Computed values

We ran PET-MAD-S 1.6 (machine-learned potential) on tetragonal LaCuF4 in P4/mmm and found that its formation energy is -3.22 eV per atom.
We ran rVV10 on TiVMn2S8 in P1 and found that its formation energy is -0.94 eV per atom.
When tetragonal Ca2SnO4 (dicalcium stannate) in I4/mmm is calculated with DFT-HSE06, the formation energy is -2.43 eV per atom.
When rhombohedral HfNbMoS6 in R3 is calculated with rVV10 (remark: not the ground state), the formation energy is -1.13 eV per atom.
As measured, BiI (C2/m) has a formation enthalpy of -13.33 kcal/mol, or -0.289 eV/atom (298 K). When β-bismuth(I) iodide in C2/m is calculated with PET-OMat-S (machine-learned potential) (remark: doubtful: it includes the strain energy of another functional's geometry), the formation energy is -0.36 eV per atom.
We ran MACE-MPA-0 (machine-learned potential) on RuVMo2N2 in Amm2 and found that its formation energy is -0.29 eV per atom.
We ran DFT-PBEsol on rhombohedral ordered Si0.5Ge0.1Sn0.4 in R3m and found that its formation energy is 0.11 eV per atom.
We ran SOGGA on monoclinic Cu2GeSeS2 in Cc and found that its formation energy is -0.29 eV per atom.
We ran WC on tetragonal Hf3FeRh2 in P4/mmm (remark: doubtful: it includes the strain energy of another functional's geometry) and found that its formation energy is -0.68 eV per atom.
We ran TPSS on rhombohedral Sc2Ni3Cu3 in R32 (remark: doubtful: it includes the strain energy of another functional's geometry) and found that its formation energy is -0.26 eV per atom.
When hexagonal VMoN2 in P-6m2 is calculated with RPA@r2SCAN, the formation energy is -0.76 eV per atom.
We ran DFT (LDA) on delafossite ScAgO2 in R-3m (remark: doubtful: it includes the strain energy of another functional's geometry) and found that its formation energy is -2.53 eV per atom.
When orthorhombic La6In2AlGe in F222 is calculated with r2SCAN+SOC, the formation energy is -0.57 eV per atom.
When cubic TaCuAgAl in F-43m is calculated with DFT (LDA), the formation energy is 0.18 eV per atom.
We ran DFT-PBEsol on rhombohedral Fe6ZnSi in R-3m and found that its formation energy is -0.15 eV per atom.
When trigonal MoPt2Se3Te3 in P3m1 is calculated with r2SCAN+rVV10, the formation energy is -0.30 eV per atom.
We ran rSCAN on monoclinic Cs2BaCd2Se4 in C2/m (remark: doubtful: it includes the strain energy of another functional's geometry) and found that its formation energy is -1.35 eV per atom.
We ran DFT (LDA) on triclinic LaBrClI in P-1 (remark: doubtful: it includes the strain energy of another functional's geometry) and found that its formation energy is -2.33 eV per atom.
We ran DFT-PBEsol on Ca2PdZn2 in Immm and found that its formation energy is -0.45 eV per atom.
We ran MACE-MPA-0 (machine-learned potential) on NiPtSi4 in P21212 and found that its formation energy is -0.34 eV per atom.
When Be2Zn2S3Se in P3m1 is calculated with DFT-PBEsol, the formation energy is -0.83 eV per atom.
We ran DFT-r2SCAN on hexagonal Zr3Co2Cu3 in P-62m and found that its formation energy is -0.15 eV per atom.
When rhombohedral Au2Ag3 in R-3m is calculated with DFT-PBEsol, the formation energy is -0.04 eV per atom.
Measurements on VC (Fm-3m) find a formation enthalpy of -100.83 kJ/mol (298 K). When VC in P63/mmc (started as wurtzite) is calculated with RPA@r2SCAN (remark: doubtful: it includes the strain energy of another functional's geometry), the formation energy is -0.31 eV per atom.